Simulation summary

At the r²SCAN level, Co3Fe2Sb4 in Cm (remark: doubtful: it includes the strain energy of another functional's geometry) shows a formation energy referenced to the I4/m phases of Fe5Sb4 and Co5Sb4 of -39.92 meV per atom.

At the HISS level, Co2GeNi2Si3 (110) in Fmm2 (slab thickness = 11.0 Å) shows a magnetic moment of 0.27 Bohr magnetons per atom.

According to GGA-PBEsol, Co2Ni2Ru3 in R-3m has a computed bandgap energy of 0.00 eV.

At the r²SCAN level, MoRuTi2 in P4/mmm shows an a-axis length of 3.090 Å and a lattice constant c of 6.301 Å.

According to BLYP, Ag5BaZn2 (100) in Immm (slab thickness = 10.4 Å) has a vacuum work function of 2.64 eV.

At the GGA-PBEsol level, GaN6Sc5 in C2/m shows a volume per atom of 10.9 A^3/atom.

At the DFT-LDA level, Ba2NiO4 in I4/mmm (remark: doubtful: it includes the strain energy of another functional's geometry) shows a ΔEf of -2.15 eV per atom.

At the SevenNet-0 (machine-learned potential) level, Co4Nb5PtRu2 in Imm2 (remark: doubtful: the cell and its end members may not have kept one structure) shows a formation energy referenced to the Immm phases of Nb5Ru6Pt and Nb5Co6Pt of -0.522 meV per atom.